{"compound": "NiTiGe", "space_group": "Pnma", "system": "-0.75% biaxial strain in the (001) plane", "method": "DFT (r2SCAN)", "energy relative to the unstrained structure [meV per atom]": 1.453, "average in-plane stress (σ_xx + σ_yy)/2 (tensile > 0) [GPa]": -2.289}
{"compound": "Be4CsP3", "space_group": "P4/mmm", "system": "+2% uniaxial strain along [100], other dimensions held", "method": "GAM", "energy relative to the unstrained structure [meV per atom]": 2.985, "uniaxial tensile stress (negative in compression) [GPa]": 2.853}
{"compound": "Zn2HgTe3", "space_group": "P3m1", "system": "+2.4% shear strain between [1-100] and [11-20]", "method": "DFT (r2SCAN)", "energy relative to the unstrained structure [meV per atom]": 1.221, "τ_shear [GPa]": 0.529}
{"compound": "SrCaS2", "space_group": "R-3m", "system": "+2% biaxial strain in the (10-10) plane", "method": "PET-MAD-S 1.6 (machine-learned potential)", "energy relative to the unstrained structure [meV per atom]": 7.003, "average in-plane stress (σ_xx + σ_yy)/2 (tensile > 0) [GPa]": 2.137}
{"compound": "ordered CdS0.2Te0.8", "space_group": "I-4", "system": "+1.12% shear strain between [001] and [110]", "method": "Stillinger-Weber (force field)", "energy relative to the unstrained structure [meV per atom]": 0.335, "τ_shear [GPa]": 0.310}
{"compound": "ordered RbLiTe0.5Se0.5", "space_group": "Imma", "system": "-1% uniaxial strain along [001]", "method": "DFT (r2SCAN)", "energy relative to the unstrained structure [meV per atom]": 0.231, "uniaxial tensile stress (negative in compression) [GPa]": -0.253}
{"compound": "SiGeCl4", "space_group": "Pmn21", "system": "+1% biaxial strain in the (100) plane", "method": "DFT-LDA", "energy relative to the unstrained structure [meV per atom]": 0.385, "average in-plane stress (σ_xx + σ_yy)/2 (tensile > 0) [GPa]": 0.251}
{"compound": "GaCu2BTe4", "space_group": "I-4", "system": "+0.5% uniaxial strain along [100]", "method": "rev-vdW-DF2", "energy relative to the unstrained structure [meV per atom]": 0.057, "uniaxial tensile stress (negative in compression) [GPa]": 0.248}
{"compound": "ZnAsS3", "space_group": "C2/m", "system": "+1.5% biaxial strain in the (001) plane, other dimensions held", "method": "r²SCAN+D3(BJ)", "energy relative to the unstrained structure [meV per atom]": 4.409, "average in-plane stress (σ_xx + σ_yy)/2 (tensile > 0) [GPa]": 2.209}
{"compound": "1T-PtS2", "space_group": "P-3m1", "system": "-1.5% biaxial strain in the (10-10) plane", "method": "optB88-vdW", "energy relative to the unstrained structure [meV per atom]": 3.070, "average in-plane stress (σ_xx + σ_yy)/2 (tensile > 0) [GPa]": -1.758}
{"compound": "Bi2OS2", "space_group": "P4/nmm", "system": "+1.5% biaxial strain in the (110) plane", "method": "rVV10", "energy relative to the unstrained structure [meV per atom]": 4.343, "average in-plane stress (σ_xx + σ_yy)/2 (tensile > 0) [GPa]": 1.959}
{"compound": "Ga4C3", "space_group": "R-3m", "system": "-1.6% biaxial strain in the (0001) plane", "method": "DFT (PBEsol)", "energy relative to the unstrained structure [meV per atom]": 8.378, "average in-plane stress (σ_xx + σ_yy)/2 (tensile > 0) [GPa]": -7.071}
{"compound": "ordered Sn0.75Ge0.25O2", "space_group": "P-4m2", "system": "-2% biaxial strain in the (110) plane", "method": "PET-OMat-S+D3(BJ) (machine-learned potential)", "energy relative to the unstrained structure [meV per atom]": 6.076, "average in-plane stress (σ_xx + σ_yy)/2 (tensile > 0) [GPa]": -3.751}
{"compound": "ordered Cd0.25Hg0.25Zn0.5Se", "space_group": "Cm", "system": "-1% uniaxial strain along [100]", "method": "Stillinger-Weber (force field)", "energy relative to the unstrained structure [meV per atom]": 0.597, "uniaxial tensile stress (negative in compression) [GPa]": -0.773}
{"compound": "GaIn2Te2Se", "space_group": "P-3m1", "system": "-1.5% biaxial strain in the (11-20) plane", "method": "optPBE-vdW", "energy relative to the unstrained structure [meV per atom]": 2.490, "average in-plane stress (σ_xx + σ_yy)/2 (tensile > 0) [GPa]": -0.990}
{"compound": "Al2CaTe4", "space_group": "P4/nbm", "system": "-1% biaxial strain in the (001) plane", "method": "SevenNet-l3i5 (machine-learned potential)", "energy relative to the unstrained structure [meV per atom]": 1.005, "average in-plane stress (σ_xx + σ_yy)/2 (tensile > 0) [GPa]": -0.508}
{"compound": "TiCsO6I", "space_group": "P312", "system": "-1% biaxial strain in the (0001) plane", "method": "MACE-MPA-0+D3(BJ) (machine-learned potential)", "energy relative to the unstrained structure [meV per atom]": 2.027, "average in-plane stress (σ_xx + σ_yy)/2 (tensile > 0) [GPa]": -1.850}
{"compound": "AlZr2", "space_group": "I4/mcm", "system": "+1.5% uniaxial strain along [100]", "method": "EAM (force field)", "energy relative to the unstrained structure [meV per atom]": 0.071, "uniaxial tensile stress (negative in compression) [GPa]": 0.033}
{"compound": "chalcopyrite InAgS2", "space_group": "I-42d", "system": "+1.5% shear strain between [100] and [001]", "method": "DFT (r2SCAN)", "energy relative to the unstrained structure [meV per atom]": 0.362, "τ_shear [GPa]": 0.318}
{"compound": "rhombohedral graphite (C)", "space_group": "R-3m", "system": "-0.8% biaxial strain in the (0001) plane", "method": "r²SCAN+rVV10", "energy relative to the unstrained structure [meV per atom]": 4.747, "average in-plane stress (σ_xx + σ_yy)/2 (tensile > 0) [GPa]": -10.73}
{"compound": "tetragonal perovskite NbKO3", "system": "-3% uniaxial strain along [001]", "method": "optB88-vdW", "remark": "doubtful", "energy relative to the unstrained structure [meV per atom]": 6.901, "uniaxial tensile stress (negative in compression) [GPa]": -5.820}
{"compound": "GaCaH5", "space_group": "P21", "system": "+2% biaxial strain in the (001) plane", "method": "DFT-LDA", "energy relative to the unstrained structure [meV per atom]": 1.929, "average in-plane stress (σ_xx + σ_yy)/2 (tensile > 0) [GPa]": 1.874}
{"compound": "wurtzite ZnTe", "system": "+2.25% shear strain between [0001] and [1-100]", "method": "DFT (PBEsol)", "energy relative to the unstrained structure [meV per atom]": 0.855, "τ_shear [GPa]": 0.435}
{"compound": "half-Heusler PtTiGe", "system": "-3% biaxial strain in the (110) plane", "method": "MACE-MPA-0 (machine-learned potential)", "energy relative to the unstrained structure [meV per atom]": 26.58, "average in-plane stress (σ_xx + σ_yy)/2 (tensile > 0) [GPa]": -8.236}
{"compound": "hexagonal GeSb4Te7", "space_group": "P-3m1", "system": "+2.4% uniaxial strain along [1-100], other dimensions held", "method": "rVV10", "energy relative to the unstrained structure [meV per atom]": 4.305, "uniaxial tensile stress (negative in compression) [GPa]": 1.692}
{"compound": "Al2In5P4As3", "space_group": "R3m", "system": "+2.4% biaxial strain in the (0001) plane", "method": "PET-OMAD-S+D3(BJ) (machine-learned potential)", "energy relative to the unstrained structure [meV per atom]": 11.23, "average in-plane stress (σ_xx + σ_yy)/2 (tensile > 0) [GPa]": 3.038}
{"compound": "2H-SiC", "space_group": "P63mc", "system": "-0.75% biaxial strain in the (11-20) plane", "method": "DFT (PBEsol)", "energy relative to the unstrained structure [meV per atom]": 2.373, "average in-plane stress (σ_xx + σ_yy)/2 (tensile > 0) [GPa]": -4.221}
{"compound": "IrSb3", "space_group": "Im-3", "system": "-2.4% biaxial strain in the (111) plane", "method": "PET-MAD-S 1.6 (machine-learned potential)", "energy relative to the unstrained structure [meV per atom]": 16.31, "average in-plane stress (σ_xx + σ_yy)/2 (tensile > 0) [GPa]": -4.477}
{"compound": "Ta", "space_group": "Im-3m", "system": "+2.4% uniaxial strain along [111], other dimensions held", "method": "spline MEAM (force field)", "energy relative to the unstrained structure [meV per atom]": 10.95, "uniaxial tensile stress (negative in compression) [GPa]": 7.579}
{"compound": "zinc-blende BP", "system": "+3% shear strain between [110] and [001]", "method": "mBEEF", "energy relative to the unstrained structure [meV per atom]": 6.622, "τ_shear [GPa]": 6.142}
{"compound": "Al4ZnSb4S", "space_group": "R3m", "system": "+1.12% shear strain between [0001] and [1-100]", "method": "PET-OMat-S (machine-learned potential)", "energy relative to the unstrained structure [meV per atom]": 0.217, "τ_shear [GPa]": 0.238}
{"compound": "WO3", "space_group": "P-421m", "system": "-2.25% biaxial strain in the (100) plane, other dimensions held", "method": "DFT (PBEsol)", "energy relative to the unstrained structure [meV per atom]": 11.28, "average in-plane stress (σ_xx + σ_yy)/2 (tensile > 0) [GPa]": -0.575}